Calculated properties

At the DFT-PBEsol level, a cobalt adatom on rhodium (110) shows a shortest interatomic distance to Rh at the equilibrium adsorption site (lowest in energy) of 2.39 Å, a height above the topmost atom of the clean surface at the most stable adsorption site of 1.10 Å, a Bader charge q in the most favorable site of 0.26 e and an adatom spin moment magnitude (Hirshfeld) at the preferred adsorption site of 2.03 Bohr magnetons.